First-principles data

[HSE06] Al–Si co-doped polar o-phase HfO2 (Pca2_1) with Al on 6.25% and Si on 3.12% of cation sites, compensated by vacancies on 1.56% of O sites, stress-free, one quasi-random Hf29Al2SiO63 cell (remark: not checked against measurements; the polar phase is strongly distorted): mean optical permittivity = 4.30
[PBEsol] monoclinic (P21/c) ZrO2 with Mg on 3.12% of the cation sites and Mo on 3.12% of the cation sites, stress-free, one quasi-random Zr30MgMoO64 cell (remark: not checked against measurements): mean optical permittivity = 5.41
[PBEsol] tetragonal P42/nmc ZrO2 with Ge substituting 6.25% of the cations, stress-free, one quasi-random Zr30Ge2O64 cell (remark: not checked against measurements): mean optical permittivity = 5.52
[r²SCAN] Mg-doped, O-deficient tetragonal Hf0.5Zr0.5O2 (P42/nmc) with Mg on 3.12% of cation sites and compensating vacancies on 1.56% of O sites, clamped to the polar phase's (111) plane at -2% biaxial strain, in its own lowest orientation, one quasi-random Zr16Hf15MgO63 cell (remark: not checked against measurements; the tetragonal cell is distorted, and is tetragonal only on average): mean optical permittivity = 4.77
[r²SCAN] monoclinic ZrO2 (P21/c) alloyed with Ti at 18.8% of the metal sites, stress-free, one quasi-random Zr26Ti6O64 cell (remark: not checked against measurements): mean optical permittivity = 5.12
[LDA] Sc-doped, O-deficient tetragonal HfO2 (P42/nmc) with Sc on 6.25% of cation sites and compensating vacancies on 1.56% of O sites, clamped to the polar phase's (001) plane at -3% biaxial strain, in its own lowest orientation, one quasi-random Hf30Sc2O63 cell (remark: not checked against measurements): mean optical permittivity = 5.21
[LDA] Ca-doped m-Hf0.25Zr0.75O2 (P21/c), 3.12 cat% Ca, with 1.56% compensating O vacancies, stress-free, one quasi-random Zr24Hf7CaO63 cell (remark: not checked against measurements): mean optical permittivity = 5.15
[LDA] Mo:HfO2, monoclinic P21/c, with Mo on 6.25% and compensating vacancies on 3.12% of the cation sites, stress-free, one quasi-random Hf29Mo2O64 cell (remark: not checked against measurements): mean optical permittivity = 5.24
[r²SCAN+rVV10] Y-doped, O-deficient tetragonal Hf0.5Zr0.5O2 (P42/nmc) with Y on 6.25% of cation sites and compensating vacancies on 1.56% of O sites, clamped to the polar phase's (001) plane at +1% biaxial strain, in its own lowest orientation, one quasi-random Hf15Zr15Y2O63 cell (remark: not checked against measurements; the tetragonal cell is distorted, and is tetragonal only on average): mean optical permittivity = 4.79
[r²SCAN] tetragonal (P42/nmc) HfO2 with Al on 6.25% of the cation sites and Nb on 6.25% of the cation sites, clamped to the polar phase's (001) plane at +2% biaxial strain, in its own lowest orientation, one quasi-random Hf28Al2Nb2O64 cell (remark: not checked against measurements; the tetragonal cell is distorted, and is tetragonal only on average): mean optical permittivity = 4.59
[HSE06] tetragonal (P42/nmc) HfO2 with Y on 12.5% of the cation sites, Ce on 6.25% of the cation sites and compensating vacancies on 3.12% of the O sites, stress-free, one quasi-random Hf26Y4Ce2O62 cell (remark: not checked against measurements; the tetragonal cell is distorted, and is tetragonal only on average): mean optical permittivity = 4.39
[LDA] tetragonal (P42/nmc) Hf0.5Zr0.5O2 with In on 18.8% of the cation sites and compensating vacancies on 4.69% of the O sites, stress-free, one quasi-random Hf13Zr13In6O61 cell (remark: not checked against measurements; the tetragonal cell is distorted, and is tetragonal only on average; nearer to cubic than to tetragonal): mean optical permittivity = 5.26
[PBEsol] polar orthorhombic (Pca21) HfO2 with Al on 6.25% of the cation sites and V on 6.25% of the cation sites, stress-free, one quasi-random Hf28Al2V2O64 cell (remark: not checked against measurements): mean optical permittivity = 5.30
[LDA] monoclinic (P21/c) Hf0.5Zr0.5O2 with Y on 6.25% of the cation sites, Ti on 3.12% of the cation sites and compensating vacancies on 1.56% of the O sites, stress-free, one quasi-random Zr15Hf14Y2TiO63 cell (remark: not checked against measurements): mean optical permittivity = 5.11
[LDA] ZrO2:Gd (Pca2₁, 18.8% cation-site substitution, 4.69% of O sites vacant for charge balance), stress-free, one quasi-random Zr26Gd6O61 cell (remark: not checked against measurements; the polar phase is strongly distorted; a more distorted form of the stress-free polar phase is lower): mean optical permittivity = 5.27
[HSE06] monoclinic (P21/c) Hf0.5Zr0.5O2 with Al on 12.5% of the cation sites and compensating vacancies on 3.12% of the O sites, stress-free, one quasi-random Hf14Zr14Al4O62 cell (remark: not checked against measurements): mean optical permittivity = 4.22